DFT results

## RuO3 adsorbed on RuAl(110) exposing both Al and Ru atoms
RPBE//rev-vdW-DF2 results
remark: the same calculation in rev-vdW-DF2 missed its lab check; some starts fell apart, so it may be short-lived
adsorbate binding energy (negative = attractive): -3.90 eV
formation energy, ΔE_form, using solid Ru, H2O gas and H2 gas as references: 1.62 eV

## Ru(cymene)(tmm) adsorbed on Ru(0001) precovered with 5.0 O per nm², 1.59 nm² cell, cymene: p-cymene, tmm: trimethylenemethane
rev-vdW-DF2 results
remark: this method missed its lab check on clean surfaces
adsorbate binding energy (negative = attractive): -1.53 eV
weakening of adsorption relative to the clean surface (positive if weaker): 0.26 eV

## CO2 on a GaN(0001) slab with NH2 on three out of four top Ga atoms and NH3 on the others, 0.95 intact molecules per nm²
r2SCAN+rVV10 results
remark: not checked against measurements; the slab has an unscreened polarization field; at best metastable, as a reacted form is lower in r2SCAN+rVV10
electronic adsorption energy ΔE_ads, exothermic negative: -0.24 eV

## adsorbed HCl on Si-terminated NiSi2(111) carrying 5.2 pre-adsorbed Cl per nm², surface cell area 1.15 nm²
RPBE//rev-vdW-DF2 results
remark: the same calculation in rev-vdW-DF2 missed its lab check on clean surfaces
adsorbate binding energy (negative = attractive): 0.03 eV
weakening of adsorption relative to the clean surface (positive if weaker): 0.01 eV

## RhCl3* on Al/Rh-terminated RhAl(110) with Rh* preadsorbed at 15.8 nm⁻², surface cell area 1.01 nm²
rev-vdW-DF2 results
remark: this method missed its lab check on clean surfaces; the surface itself rearranges; it may split as it lands
adsorbate binding energy (negative = attractive): -5.28 eV

## SiF2 adsorbed on Ir(100)
rev-vdW-DF2 results
remark: this method missed its lab check
adsorbate binding energy (negative = attractive): -3.37 eV
energy of formation from HF(g), SiH4(g) and H2(g): -4.46 eV

## adsorbed HCOOH on Rh(211) (cyclopentadienyl precoverage 1.7 nm⁻²), surface cell area 1.78 nm²
optB88-vdW//rev-vdW-DF2 results
remark: the same calculation in rev-vdW-DF2 missed its lab check on clean surfaces; the search may have missed a lower arrangement of the layer
adsorbate binding energy (negative = attractive): -1.03 eV

## ScCp3 adsorbed on Al/Sc-terminated Al3Sc(111) precovered with 2.5 (Cp) per nm², surface cell area 2.03 nm²
RPBE//rev-vdW-DF2 results
remark: the same calculation in rev-vdW-DF2 missed its lab check on clean surfaces; the surface itself rearranges; an adsorbed state may be short-lived
adsorbate binding energy (negative = attractive): 0.69 eV
weakening of adsorption relative to the clean surface (positive if weaker): 0.91 eV

## aniline adsorbed on fluorinated α-Al2O3(1-102), with 8.2 terminal F and 8.2 bridging F per nm², coverage 0.82 per nm², intact
rev-vdW-DF2//r2SCAN+rVV10 results
remark: not checked against measurements; the surface is metastable, as it has a lower form; a bond of the surface opens
electronic adsorption energy ΔE_ads, exothermic negative: -2.20 eV

## Ni(CO)4 adsorbed on Ni-terminated δ-Ni2Si(100) (axes b < a < c) precovered with 3.8 CO per nm², 1.05 nm² cell
optB88-vdW//rev-vdW-DF2 results
remark: the same calculation in rev-vdW-DF2 missed its lab check on clean surfaces; the layer rearranges into a higher form than its reference, and a lower one may exist; it may split as it lands
adsorbate binding energy (negative = attractive): -1.85 eV

## MeOH adsorbed on Ge(100)-(2×1), with one SH and one H on each dimer, and every SH on the same side of the row, 0.78 intact molecules per nm²
RPBE-D3//r2SCAN+rVV10 results
remark: not checked against measurements
electronic adsorption energy ΔE_ads, exothermic negative: -0.45 eV

## HCN on aluminum-terminated D0₂₃-structured ZrAl3(110)
optB88-vdW//rev-vdW-DF2 results
remark: the same calculation in rev-vdW-DF2 missed its lab check
adsorbate binding energy (negative = attractive): -1.86 eV
energy of formation from CH4(g), NH3(g) and H2(g): 1.24 eV